DFT results

Within ωB97M-V//ωB97X-D3(BJ), the gas-phase dissociative ionization e⁻ + Mo(CO)5(OH2) → Mo(CO)4(OH2)⁺ + CO + 2 e⁻ (remark: not checked against measurements; far from the other functionals) is found to have a thermochemical threshold Eth(0 K) of 8.46 eV.

Within transition-state theory on ωB97M-V//r²SCAN+rVV10, the reaction CF3C2H4SH → C3H4F3S* + H* (by S-H scission, opening one of the surface's Si-N bonds) on amorphous Si3N4 with 4.3 NH2 and 4.3 NH per nm² (1.16 nm² cell, gas at 10 Pa) (remark: r2SCAN+rVV10 missed its lab check on sticking probabilities; its edge-sharing tetrahedra may be unusually reactive; one patch of a glass that a learned potential made; the slab has a lower form; with estimated vibrations) is found to have a log10 of the rate constant from the adsorbed state in s⁻¹ at 250 °C of 3.6.

the gas-phase insertion NbH3Cp2 + SiH2 → NbH2(SiH3)Cp2 was studied in PBE0-D3(BJ)//ωB97X-D3(BJ) (remark: the same calculation in ωB97M-V missed its lab check on activation energies), where its 298 K activation enthalpy for the singlet channel measured from the separated-reactant asymptote equals -121.3 kJ mol⁻¹.

A Zn atom (bonded to 4 O; 3.95 Å from the defect) at an O vacancy holding one H (charge +1; as H on metal; the missing O was bonded to 2 In, 1 Ga and 1 Zn; nearest metals Ga at 1.6 Å, Zn at 2.0 Å, In at 2.2 Å, In at 2.6 Å and Zn at 3.3 Å) in a-InGaZnO4 (cooling rate 3 K/ps) was studied in HSE06 on r²SCAN geometries (remark: such values missed their lab check; a learned potential made the glass), where its C_Q(⁶⁷Zn) equals -18.9 MHz.

Within ωB97M-V//r²SCAN+rVV10, SiH4 adsorbate on the clean (110) face of rutile-structured SnO2 (adsorbed without dissociation, 0.78/nm²) (remark: not checked against measurements; depends on the slab's thickness; at best metastable, as a reacted form is lower in r2SCAN+rVV10) is found to have an adsorbate binding energy Eb (more negative = stronger binding) of -0.65 eV.

The reaction Si-C + H2O → Si-OH + H-C of one molecule with one Si-C bond in amorphous SiBCN with 8% H (modelled as Si28B24N54C8H10) (lowest found in a search over such bonds) was studied in r²SCAN+rVV10 (remark: this method missed its lab check on reaction energies; the glass is a bond-switching model; this glass's gap and easiest reactions may be those of defects), where its reaction energy relative to the gas-phase molecule and the pristine glass (negative = exothermic) equals -1.57 eV.

the gas-phase reaction HfCp2Cl2 + Si(O)(OSiH3)2 → Hf(OSiCl(OSiH3)2)Cp2Cl (second reactant: a molecular model of a silanone, which is an Si=O; surface modeled: silica) was studied in r²SCAN-D4//ωB97X-D3(BJ) (remark: not checked against measurements), where its ΔH_rxn at 298 K equals -285.5 kJ mol⁻¹.

Within HSE06, an added Si atom (bonded to 4 O at 1.63 to 1.69 Å; 2.6 Å into the amorphous InGaZn4O7 from the interface) at Si on Zn's site with added H (charge +3; 2.3 Å into the amorphous InGaZn4O7 from the interface) in a stack of amorphous Al2O3 on amorphous InGaZn4O7 (remark: one small model of the interface; includes a wider rearrangement of the stack) is found to have a ground-state Si partial charge from intrinsic atomic orbitals of 1.65 e.